Computed values

interstitial O near the interface of amorphous Al2O3 on amorphous InGa3Zn2O8 (5.4 Å into the amorphous Al2O3 from interface 1, bonded to 1 Al + 1 O at charge 0, bonded to 3 Al at charge -2) was studied in HSE06 (remark: one site in one model; a metastable level; this method missed its lab check; includes rebonding), where its vertical level above valence band of amorphous InGa3Zn2O8 (charge -1 to -2) equals 3.74 eV, its relaxation energy after the vertical transition (charge -1 to -2) equals 2.46 eV and its mass-weighted displacement ΔQ between the charge states (-1/-2) equals 10.0 amu^½ Å.
Zn_Hf defect near the interface between amorphous HfO$_2$ and the amorphous InGa$_3$Zn$_2$O$_8$ beneath it (0.1 Å into the amorphous InGa3Zn2O8 from interface 1, at a site bonded to 6 O) was studied in HSE06 (remark: one site in one model; a metastable level; includes a wider rearrangement of the stack; not converged with the cell's size; its depth differs with its charge; this method missed its lab check; includes rebonding), where its vertical level above valence band of amorphous InGa3Zn2O8 (charge -1 to -2) equals 3.06 eV, its relaxation energy after the vertical transition (charge -1 to -2) equals 1.49 eV, its vertical level above valence band of amorphous InGa3Zn2O8 (charge -2 to -1) equals 0.54 eV, its relaxation energy after the vertical transition (charge -2 to -1) equals 1.03 eV and its mass-weighted displacement ΔQ between the charge states (-1/-2) equals 19.8 amu^½ Å.